CdCN2 [R-3m] was studied in HSE06, where its computed direct gap Eg^dir equals 3.68 eV, its density ρ equals 4.75 g/cm^3 and its E_compound − E_competing phases equals 99 meV atom⁻¹.
Within r2SCAN, rhombohedral potassium scandium telluride KScTe2 [R-3m, rhombohedral] is found to have a net magnetic moment μ of 0.00 μB/atom.